Formula; Space group; System; Method; Separation of the silicon–nitrogen neighbours most extended by the load when sheared to 0% strain [Å]; Separation of the silicon–nitrogen neighbours most extended by the load when sheared to 1.4% strain [Å]; Separation of the silicon–nitrogen neighbours most extended by the load when sheared to 3.5% strain [Å]; Separation of the silicon–nitrogen neighbours most extended by the load when sheared to 7% strain [Å]; Separation of the silicon–nitrogen neighbours most extended by the load when sheared to 10.5% strain [Å]; Separation of the silicon–nitrogen neighbours most extended by the load when sheared to 14% strain [Å]
Si3N4; P63/m; β-Si3N4-type structure, in shear on (0001) along [-12-10], other stresses relaxed; r²SCAN; 1.729; 1.729; 1.729; 1.731; 1.734; 1.739